compound	case	theory	remark	quadrupole coupling C_Q of ¹⁷O [MHz]	field-gradient asymmetry η
a-InGaZnO4 model prepared by cooling at 270 K/ps	O atom (bonded to 1 In and 2 Ga; 3.48 Å from the defect) at interstitial H (charge +1; as a hydroxyl; nearest metals In at 2.7 Å, Zn at 2.8 Å, In at 2.8 Å, In at 3.1 Å and In at 3.1 Å)	r²SCAN	such values missed their lab check; a learned potential made the glass; includes a lasting rearrangement of the glass	6.61	0.31